{"formula": "Li-Rh compound LiRh3", "sg": "Imm2", "xc": "DFT-PBEsol", "remark": "not checked against measurements", "ħ²ω_p² (Drude, E ∥ a) [eV²]": 61.6, "b-axis Drude plasma energy squared [eV²]": 24.4, "squared Drude plasma frequency (ħω_p)² along c [eV²]": 36.3}